Computed values

Crystal & Case & Functional & Remark & log10(R_W(110)/R_Si$_3$N$_4$) for uptake at 250 °C & log10(R_W(110)/R_Si$_3$N$_4$) for uptake at 400 °C & log10(R_W(110)/R_Si$_3$N$_4$) for uptake at 550 °C \\
\hline
bare W(110) versus amorphous Si$_3$N$_4$ with 4.3 NH$_2$ and 4.3 NH per nm² & initial uptake of MoCl5 after the inhibitor C6H6 (100 Pa; a layer with a one-molecule gap in each cell wherever it stays), precursor at 10 Pa & transition-state theory on r2SCAN+rVV10 (no better than guessing on published processes) & this method missed its lab check on sticking probabilities; first steps on ideal surfaces, not a film's selectivity; one patch of a glass that a learned potential made; the slab has a lower form; this approach missed its lab check on selectivity; uptake on Si3N4 may be too high; uptake on W(110) may be too high & 0.0 & 0.1 & 0.5 \\